BaHf7RuO16 (space group P1, #1) by DFT-r2SCAN (remark: the magnetic order is undecided) -> maximum local magnetic moment 2.83 μ_B, volume magnetization μ0M 0.15 T, ferromagnetic stabilization energy relative to the lowest competing magnetic order 0.0 meV per magnetic atom
Sc2Co12P7 (space group P-6, #174) by DFT-r2SCAN -> maximum local magnetic moment 1.19 μ_B, volume magnetization μ0M 0.30 T, magnitude of the spin polarisation of the Fermi-level density of states 23 %, ferromagnetic stabilization energy relative to the lowest competing magnetic order 18 meV per magnetic atom